Task: estimate the r2SCAN+rVV10 result for a wurtzite-phase Ga0.67Sc0.33N (0001) layer between two grounded N-terminated VN (111) contacts (8 cation planes thick, ordered alloy with zigzag chains of the rarer cation, rock-salt VN strained to fit the film, abrupt single-domain model) (remark: not checked against measurements).
Answer: second in-plane principal strain ε_2 of the electrode lattice-matched to the film (tension positive) -1.2 % and maximum principal strain of the electrode matched to the film (tensile positive) -1.2 %

Task: estimate the r2SCAN+rVV10 result for a shorted capacitor of polar (Pca21) HfO2 (111) between Pd(111) electrodes (6 cation planes thick, fcc Pd strained to fit the film, abrupt single-domain model, polarization counted from cubic fluorite) (remark: not checked against measurements).
Answer: second in-plane principal strain ε_2 of the electrode lattice-matched to the film (tension positive) -2.6 % and maximum principal strain of the electrode matched to the film (tensile positive) 0.0 %

Task: estimate the r2SCAN+rVV10 result for a wurtzite-phase Zn0.67Mg0.33O (0001) layer between two grounded Rh-terminated RhAl (001) contacts (8 cation planes thick, ordered alloy with zigzag chains of the rarer cation, CsCl-type RhAl strained to fit the film, abrupt single-domain model) (remark: not checked against measurements).
Answer: second in-plane principal strain ε_2 of the electrode lattice-matched to the film (tension positive) -5.8 % and maximum principal strain of the electrode matched to the film (tensile positive) -2.0 %

Q: What does r2SCAN+rVV10 give for a shorted capacitor of polar (Pca21) HfO2 (111) between Cr(111) electrodes (6 cation planes thick, bcc Cr strained to fit the film, abrupt single-domain model, polarization counted from cubic fluorite) (remark: not checked against measurements)?
A: The second in-plane principal strain ε_2 of the electrode lattice-matched to the film (tension positive) is 2.8 % and the maximum principal strain of the electrode matched to the film (tensile positive) is 5.6 %.

Q: What does r2SCAN+rVV10 give for a short-circuited metal-insulator-metal stack (metal: Ni(111), insulator: wurtzite Al0.67Sc0.33N(0001)) (8 cation planes thick, ordered alloy with zigzag chains of the rarer cation, fcc Ni strained to fit the film, abrupt single-domain model) (remark: not checked against measurements)?
A: The second in-plane principal strain ε_2 of the electrode lattice-matched to the film (tension positive) is -0.5 % and the maximum principal strain of the electrode matched to the film (tensile positive) is 0.0 %.